* metathesis reaction Ni(CH₂CHCH₂)₂ + SiCl(CH₃)₃ → Ni(CH₂CHCH₂)Cl + Si(CH₂CHCH₂)(CH₃)₃ in the gas phase: ωB97X-D3(BJ) length of the reacting Ni–C bond in the first reactant 1.97 Å, Ni-C Mayer BO (reacting bond, reactant 1) 1.75, first reactant's Hirshfeld charge on nickel 0.10 e, length of the reacting Si–Cl bond in the second reactant 2.08 Å, Mayer bond order of the second reactant's reacting silicon–chlorine bond 1.09, Hirshfeld charge on Si in the second reactant 0.39 e
* the gas-phase protolysis NiCp2 + CH3CH2OH → Ni(CH3CH2O)Cp + CpH: ωB97X-D3(BJ) length of the reacting Ni–C bond in the first reactant 2.19 Å, Ni-C Mayer BO (reacting bond, reactant 1) 1.87, first reactant's Hirshfeld charge on nickel 0.23 e, length of the reacting H–O bond in the second reactant 0.96 Å, Mayer bond order of the second reactant's reacting hydrogen–oxygen bond 0.98
* gas-phase ligand exchange Ni(CH2CHCH2)Cp + Al(N(CH3)2)3 → Ni(N(CH3)2)Cp + Al(CH2CHCH2)(N(CH3)2)2: ωB97X-D3(BJ) length of the reacting Ni–C bond in the first reactant 1.94 Å, Ni-C Mayer BO (reacting bond, reactant 1) 1.96, first reactant's Hirshfeld charge on nickel 0.10 e, length of the reacting Al–N bond in the second reactant 1.78 Å, Mayer bond order of the second reactant's reacting aluminum–nitrogen bond 1.11, Hirshfeld charge on Al in the second reactant 0.58 e
* product complex of the gas-phase silylation Ni(CH2CHCH2)Cp + Si2Cl6 → Ni(SiCl3)Cp + SiCl3CH2CHCH2, S = 0: ωB97X-D3(BJ) Ni–C distance (bond broken in the reaction) 1.99 Å, MBO(Ni–C) for the bond broken during the reaction 1.31, Si···Si separation for the bond broken by the reaction 4.49 Å, Mayer bond index of the scissile Si–Si bond 0.00, Ni-Si bond distance (bond that forms during the reaction) 2.18 Å, MBO of the Ni–Si bond that forms in the reaction 0.89
* the transition state of the gas-phase ligand exchange Ni(CH2CHCH2)Cp + SiF4 → NiCpF + SiF3CH2CHCH2, triplet path, step 1 of 2: ωB97X-D3(BJ) Ni–C distance (bond broken in the reaction) 2.01 Å, MBO(Ni–C) for the bond broken during the reaction 0.95, Si–F distance (bond broken in the reaction) 1.61 Å, MBO(Si–F) for the bond broken during the reaction 1.00, Ni-F bond distance (bond that forms during the reaction) 2.35 Å, MBO of the Ni–F bond that forms in the reaction 0.11